Simulation summary

Compound; Space group; Case; Method; Remark; me* [m0]
Ga4Se3S; P63mc; at 1.5 GPa; r2SCAN+D3(BJ); -; 0.39
vacancy-ordered double perovskite Cs2PtCl6; Fm-3m; +1.6% uniaxial strain along [110]; DFT (PBEsol); doubtful; 0.83
CaS4Sr; #125; -; DFT (PBEsol); -; 0.52
C8H5FN2O6; P-1; -; r2SCAN+D3(BJ); doubtful; 9.15
C18H10Cl2O2S2; #2; pressurized to 1 GPa; r2SCAN+D4; doubtful; 5.10
C10H12O8; P-1; at 4.5 GPa; HSE06+D3(BJ); -; 3.67
CeFN; #166; [1-100]–[0001] shear strain: +3.6%; DFT (PBEsol); doubtful; 6.37
Br6RbTa; #166; -; hybrid DFT (HSE06); doubtful: two programs disagree under PBEsol; 1.92
Cd3MgSe6Zn2; #8; -1.5% (001) biaxial strain, out-of-plane dimension fixed; DFT (r2SCAN); -; 0.13
AsB2P; #122; uniaxially strained by +1.6% along [001]; DFT (PBEsol); -; 0.30
Al2S11Si4; #2; -; rev-vdW-DF2; -; 0.92
MoS4Sr; #141; -; hybrid DFT (HSE06); -; 0.59